Computed values

With HISS, we obtain for TlUF<sub>6</sub> (R-3, No. 148) (remark: doubtful) a lowest optical phonon at the zone centre (negative if imaginary) of 24.29 cm⁻¹.
Calculations on Au<sub>7</sub>Li (I4/mmm, No. 139) with PET-OMat-S (machine-learned potential) yield a lowest optical phonon at the zone centre (negative if imaginary) of 43.64 cm⁻¹.
With PET-OMat-S (machine-learned potential), we obtain for NiCo<sub>2</sub>Pd (P3m1, No. 156) a lowest optical phonon at the zone centre (negative if imaginary) of 82.86 cm⁻¹.
With SevenNet-l3i5 (machine-learned potential), we obtain for Ca<sub>2</sub>ZrPt<sub>7</sub>P<sub>3</sub> (I-4m2, No. 119) a lowest optical phonon at the zone centre (negative if imaginary) of 36.39 cm⁻¹.
Calculations on KCuF<sub>6</sub> (R-3, No. 148) with PBEsol yield a lowest optical phonon at the zone centre (negative if imaginary) of 67.46 cm⁻¹.
With PBEsol, we obtain for rock salt yttrium mononitride (+1.6% biaxial strain in the (110) plane, other dimensions held) a lowest optical phonon at the zone centre (negative if imaginary) of 134.7 cm⁻¹.
With MACE-MPA-0 (machine-learned potential), we obtain for ZrSnSi<sub>4</sub>CGe<sub>5</sub> (R3, No. 146) (remark: doubtful: it relaxed to a cell whose proportions differ from the given one's by over 8%) a lowest optical phonon at the zone centre (negative if imaginary) of 30.90 cm⁻¹.
With PBEsol, we obtain for LaAgIn5 (P4/mmm) a lowest optical phonon at the zone centre (negative if imaginary) of 57.05 cm⁻¹.
With MACE-MPA-0 (machine-learned potential), we obtain for Sr<sub>2</sub>MgHg<sub>3</sub> (Cm, No. 8) a lowest optical phonon at the zone centre (negative if imaginary) of 28.16 cm⁻¹.
With PET-OMAD-S (machine-learned potential), we obtain for a nanosheet of ZnCl<sub>2</sub> (zinc dichloride) (+1.5% biaxial strain in its plane) a lowest optical phonon at the zone centre (negative if imaginary) of 119.3 cm⁻¹.
With PBEsol, we obtain for wurtzite indium(III) nitride a lowest optical phonon at the zone centre (negative if imaginary) of 83.71 cm⁻¹.
Calculations on In3PtAu2 (P4/mmm) with r²SCAN yield a lowest optical phonon at the zone centre (negative if imaginary) of 25.54 cm⁻¹.
Calculations on ZrTi<sub>2</sub>Ta<sub>6</sub> (C2/m, No. 12) with r²SCAN yield a lowest optical phonon at the zone centre (negative if imaginary) of 50.31 cm⁻¹.
With PET-OMAD-S (machine-learned potential), we obtain for YZr<sub>2</sub>Au<sub>3</sub> (P4/mmm, No. 123) a lowest optical phonon at the zone centre (negative if imaginary) of 46.74 cm⁻¹.
Calculations on double perovskite BYNO (+2.4% biaxial strain in the (001) plane) with PBEsol yield a lowest optical phonon at the zone centre (negative if imaginary) of -100.4 cm⁻¹.
Calculations on TiTaNbN<sub>3</sub> (P3m1, No. 156) with PET-OMat-S (machine-learned potential) yield a lowest optical phonon at the zone centre (negative if imaginary) of 94.15 cm⁻¹.
Calculations on Ti<sub>3</sub>GaN<sub>2</sub> (P6<sub>3</sub>/mmc, No. 194) with PBEsol yield a lowest optical phonon at the zone centre (negative if imaginary) of 83.17 cm⁻¹.
Calculations on CaAuZn<sub>2</sub>Ge (I4mm, No. 107) with HSE06 yield a lowest optical phonon at the zone centre (negative if imaginary) of 72.41 cm⁻¹.
Calculations on Hf<sub>5</sub>Bi<sub>4</sub> (I4/m, No. 87) with PBEsol yield a lowest optical phonon at the zone centre (negative if imaginary) of 34.28 cm⁻¹.
Calculations on CsRb<sub>3</sub>Mg<sub>2</sub>Sn<sub>2</sub> (Pm, No. 6) with PET-OMAD-S (machine-learned potential) yield a lowest optical phonon at the zone centre (negative if imaginary) of 40.64 cm⁻¹.
With PET-MAD-S 1.6 (machine-learned potential), we obtain for Hf3MoC3N (Amm2) a lowest optical phonon at the zone centre (negative if imaginary) of 94.68 cm⁻¹.
With PET-OMat-S (machine-learned potential), we obtain for Mn2Ni2Al7 (C2/m) a lowest optical phonon at the zone centre (negative if imaginary) of 118.1 cm⁻¹.
With SevenNet-0 (machine-learned potential), we obtain for K<sub>2</sub>CdGe (Cmcm, No. 63) a lowest optical phonon at the zone centre (negative if imaginary) of 48.82 cm⁻¹.
Calculations on Be2PbS3 (P-3m1) with MACE-MPA-0 (machine-learned potential) yield a lowest optical phonon at the zone centre (negative if imaginary) of -292.3 cm⁻¹.